First-principles data

Task: estimate the GW (G₀W₀@PBEsol) result for ordered Mg<sub>0.75</sub>Zn<sub>0.25</sub>Se<sub>0.75</sub>Te<sub>0.25</sub> (space group Pm, no. 6).
Answer: calculated E<sub>g</sub> 3.06 eV

Task: estimate the GW (G₀W₀@r2SCAN) result for PbN3Br (space group P21/m).
Answer: strong-absorption onset (α = 10 μm⁻¹) 4.426 eV, optical reflectivity at a wavelength of 589 nm 16.25 %, real part of the complex refractive index at 589 nm 2.350, absorption index k at 589 nm 0.000, real part of the complex refractive index at 193 nm 2.369 and absorption index k at 193 nm 1.818

Task: estimate the DFT-PBEsol result for CsTlMg2Sb2 (space group P-3m1) (remark: without LO-TO splitting).
Answer: highest optical phonon frequency at Γ 205 cm⁻¹

Q: What does r2SCAN+D3(BJ) give for Sc4Sb2Se9 (space group Cm)?
A: The m<sub>h</sub>* (harmonic average over directions) is 0.893 m_e.

Task: estimate the DFT-HSE06 result for RbFr<sub>3</sub>BrCl<sub>3</sub> (space group Amm2, no. 38).
Answer: strong-absorption onset (α = 10 μm⁻¹) 6.486 eV, optical reflectivity at a wavelength of 589 nm 5.162 %, real part of the complex refractive index at 589 nm 1.588, absorption index k at 589 nm 0.000, real part of the complex refractive index at 193 nm 1.889 and absorption index k at 193 nm 0.143

Q: What does DFT-HSE06 give for ordered Mg<sub>0.5</sub>Zn<sub>0.5</sub>MoN<sub>2</sub> (space group P-3m1, no. 164)?
A: The calculated E<sub>g</sub> is 1.39 eV.

Task: estimate the DFT-r2SCAN result for Zn<sub>4</sub>Cd<sub>2</sub>SeTe<sub>5</sub> (space group P3m1, no. 156).
Answer: bulk modulus 47 GPa

Q: What does rev-vdW-DF2 give for Sn2BiNbO6 (space group R3)?
A: The volume is 17.8 Å³/atom.